DFT results

At the hybrid DFT (HSE06) level, a (112̄0)-oriented surface of ZnMoF₆ (R3̄) (5.2 Å film) (remark: doubtful: it includes the strain energy of another functional's geometry) shows a surface energy σ of 0.46 J/m^2.
At the hybrid DFT (HSE06) level, a Cs_{Rb} center in Rb₂PtH₆ (Fm3̄m) (1 in 16) shows a calculated widest DOS gap near the Fermi level EF of 5.049 eV and a calculated HOMO-LUMO energy gap ΔEHL of 5.049 eV.
At the hybrid DFT (HSE06) level, a (110)-oriented surface of ScPd₅Zn₄ (P4/mmm) (9.0 Å film) shows an E_vac − EF of 4.32 eV.
According to EV93, Au₃TaSe₂S₂ (Cmm2) has an average electron effective mass of 0.25 m₀.
At the DFT-PBEsol level, La₂NiGaSi₂ (Imm2) shows a bulk modulus K of 92 GPa.
According to DFT (r2SCAN), a Sn_{Al} center in Rh₄Al (I4/m) (25% Sn) has a length of lattice vector a of 6.019 Å, a cell length c of 3.857 Å, a mean dopant-site bond length (CN = 12) of 2.748 Å and a ΔV/V (per-atom volumes) of 2.112 %.
According to rVV10, SnFBr (P2₁/m) has a mean atomic volume of 26.0 Å³/atom.
According to HISS, a (100)-oriented surface of Co₂AgCu (I4/mmm) (7.1 Å film) has a density of states within about 0.2 eV of the Fermi energy of 0.295 states/eV per atom and a spin polarisation of the electronic states near the Fermi level of -15.96 %.